{"compound": "cubic CdHg₃Te₄ (100) surface", "space_group": "P4̄3m", "system": "sites: 1", "method": "the study of adsorption in the RPA (on RPBE's orbitals and r2SCAN+rVV10's structures)", "O adsorption energy (RPA) [eV]": 1.95, "S adsorption energy (RPA) [eV]": 0.69, "RPA adsorption energy difference ΔE_O* − ΔE_S* [eV]": 1.26}
{"compound": "rock-salt zirconium monocarbide (100) surface", "system": "sites: 1", "method": "RPA, on RPBE's structures", "O adsorption energy (RPA) [eV]": -0.22}
{"compound": "trigonal Al₃Pt₂ (011̄1) surface", "space_group": "P3̄m1", "system": "sites: 1", "method": "RPA, on RPBE's structures", "O adsorption energy (RPA) [eV]": -0.27}
{"compound": "cubic PtPd₆Li (111) surface", "space_group": "Fm3̄m", "system": "sites: 1", "method": "RPA, on RPBE's structures", "O adsorption energy (RPA) [eV]": 0.76}
{"compound": "Sc2TiN3", "space_group": "C2/m", "system": "(111) surface, sites: 1", "method": "RPA, on RPBE's structures", "O adsorption energy (RPA) [eV]": -1.85}
{"compound": "hexagonal Ag₂Pd₃Ba (112̄1) surface", "space_group": "P6/mmm", "method": "RPA, on RPBE's structures", "O adsorption energy (RPA) [eV]": 0.37}
{"compound": "tetragonal SnPd₅Si (001) surface", "space_group": "P4/mmm", "system": "sites: 1", "method": "RPA, on RPBE's structures", "O adsorption energy (RPA) [eV]": 0.98, "E_ads^RPA(CO) [eV]": -1.01, "atomic oxygen adsorption energy minus CO adsorption energy within the random-phase approximation (RPA) [eV]": 1.99}
{"compound": "hexagonal Zn₃Rh₂Sm (101̄0) surface", "space_group": "P6/mmm", "method": "RPA, on RPBE's structures", "O adsorption energy (RPA) [eV]": -2.53}